Calculated properties

Ba-substituted polar orthorhombic ZrO₂ with Ba on 6.25% of cation sites and 3.12% of the O sites vacant to compensate it, ε = -2% (biaxial), (001) film, Zr₃₀Ba₂O₆₂ SQS supercell, uniform P reversal along the tetragonal-mediated path by r2SCAN+rVV10 (remark: not checked against measurements; the tetragonal structure is distorted; the reversed state isn't stable) -> barrier to the t-phase 39.1 meV per formula unit
(101̄4) surface of MnCl₂, reaction Mn* + 2 Cl* + 2 HNMe2(g) → Mn vacancy + Mn(NMe2)2(g) + 2 HCl(g) at a top Mn atom (originally bonded to 5 Cl), surface area of 1.58 nm² per cell by ωB97M-V//r2SCAN+rVV10 (remark: r2SCAN+rVV10 missed its lab check on which materials etch) -> energy change of the overall reaction per etched atom 6.02 eV
OH-terminated amorphous SiO₂ (4.1 OH nm⁻²), reaction O-H* + O-GeMe3* → (O)2GeMe2* + CH4 (later ligand exchange; following O-H* + GeMe4 → O-GeMe3* + CH4; the grafted Ge is bonded to one O of the surface), in-plane supercell area of 1.45 nm² by transition-state theory on RPBE//r2SCAN+rVV10 (remark: r2SCAN+rVV10 missed its lab check on barriers; one patch of a glass that a learned potential made) -> base-10 logarithm of the rate constant in s⁻¹ for crossing the activation barrier at 100 °C -15.6, base-10 logarithm of the rate constant in s⁻¹ for crossing the activation barrier at 200 °C -9.7, base-10 logarithm of the rate constant in s⁻¹ for crossing the activation barrier at 300 °C -5.9, base-10 logarithm of the rate constant in s⁻¹ for crossing the activation barrier at 400 °C -3.3
indium phosphide (InP) (#216), H_i at the In core of the perfect 60° dislocation, Burgers vector 1/2⟨110⟩, line along ⟨110⟩, glide plane (111), core structure: glide set, with a 5/7 ring and a single period, one defect per 16.7 Å of line by HSE06 on r2SCAN geometries (remark: the same calculation in r2SCAN missed its lab check in Si; includes the potential of a charged line, which depends on the cell) -> binding energy to the dislocation (positive = attractive) at a Fermi level 0.24 eV above the VBM 0.55 eV, binding energy to the dislocation (positive = attractive) at a Fermi level 1.2 eV above the VBM 1.15 eV
InAl3P4 (P-43m), Ni on Al's site, an ordered alloy, with the pure elements as reservoirs by r2SCAN with HSE06 band edges (remark: not checked against measurements) -> defect formation enthalpy with the Fermi energy at midgap 2.25 eV, preferred defect charge q with the electron chemical potential at mid-gap -1 e
Σ51 (551)[1-10] symmetric tilt grain boundary in fcc Cu, 0 K tensile test along the boundary normal without Poisson contraction, 48-site bicrystal, smallest width 2.5 Å, boundary separation 12 Å, cutoff energy 450 eV, strain referenced to the pristine bicrystal length, tensile positive by PBEsol -> normal component of stress at 0% extension -0.3 GPa, normal component of stress at 3% extension 5.6 GPa, normal component of stress at 6% extension 10.1 GPa, normal component of stress at 9% extension 13.6 GPa, normal component of stress at 12% extension 16.3 GPa, normal component of stress at 15% extension 17.8 GPa
indium zinc oxide (amorphous, 2 In per 1 Zn), Zn atom (bonded to 3 O; to 4 O without the defect; 2.73 Å from the defect) at an O vacancy holding one H (charge +1; as H on metal; the missing O was bonded to 3 In and 1 Zn; nearest metals In at 2.3 Å, In at 2.4 Å, In at 2.4 Å, Zn at 2.7 Å and In at 2.9 Å) by r²SCAN (remark: such values missed their lab check; a learned potential made the glass; the structure isn't a minimum in HSE06; includes a lasting rearrangement of the glass) -> ⁶⁷Zn quadrupolar coupling constant C_Q 53.6 MHz, asymmetry parameter η of the electric field gradient tensor 0.23
alpha-alumina, Si_Al–Zr_Al pair, charge-state-specific ground-state geometry by DD-r2SCAN (remark: not checked against measurements) -> V_rel (q = -2, EF = VBM) 26.2 Å3, relaxation volume in charge state -2 with the Fermi level at the conduction band minimum 10.1 Å3, linear strain dependence of the formation energy under in-plane biaxial tension on (001), defect charge -2, Fermi level pinned at the valence band edge -1138 meV/%, strain sensitivity of the charged-state formation energy at the VBM, q = -2, uniaxial tensile stress along [100], signed per unit tensile strain -401 meV/%
saddle point for gas-phase formation of CH₃Si(CH₃)₂SiHF₂ from SiH(CH₃)₃ and SiF₂ by insertion, singlet PES by ωB97X-D3(BJ) -> absolute value of the imaginary frequency 434 cm⁻¹, sum of Hirshfeld atomic charges Σq over the fragment from reactant 1 0.13 e
zirconium at the coincidence-lattice interface of molybdenum (110) with the nitrogen-terminated (111) face of TiN, 0.98 nm² of interface per solute atom, surface cell ratio 14:13, relative rotation 0.8°, residual TiN strain 0.2% / -2.7% by r²SCAN (remark: not checked against measurements; an idealized interface, with no sites tried inside the TiN) -> min E_seg vs. substitutional solute in bulk Mo (E_seg < 0: segregation favored) -1.60 eV
surface reaction Si₂H₆(ads) → SiH₃SiH₂(ads) + H(ads) on Ni/Si-terminated NiSi(111) initially covered with CO at 8.6 per nm², in-plane cell area 1.16 nm² by rev-vdW-DF2 (remark: the surface itself rearranges; the layer rearranges into a higher form than its reference, and a lower one may exist) -> stretched Si-H bond length in the TS geometry (bond breaking) 1.77 Å, abs(ν_imag) at the TS, rigid slab 439 cm⁻¹, Q_ads^TS (Bader, net) -0.11 e, ZPE correction to Ea,fwd -0.06 eV
rearranged form of bare monoclinic HfO2(001), then modified (O replaced by S: 8.5 per nm²), recoil ejection of HfS from the surface, kick along the outward normal to the group HfS as a whole with ligands that it shared with its neighbours, which has 2 Hf-O, 3 Hf-S and 1 S-Hf bonds to the surface and whose Hf lies 1.38 Å below the highest atom, 1.06 nm² cell at 0 K, one trajectory after a recoil of 15.58 eV, the departing fragment being the kicked atoms with any ligands that hung on them, less any that have broken away by r2SCAN molecular dynamics -> spin moment integrated in the departing fragment's atomic spheres at 14.91 fs 0.00 μB, spin moment integrated in the departing fragment's atomic spheres at 30.39 fs 0.00 μB, spin moment integrated in the departing fragment's atomic spheres at 47 fs 0.00 μB, spin moment integrated in the departing fragment's atomic spheres at 61.85 fs 0.00 μB, spin moment integrated in the departing fragment's atomic spheres at 82.85 fs 0.00 μB, spin moment integrated in the departing fragment's atomic spheres at 103.84 fs 0.00 μB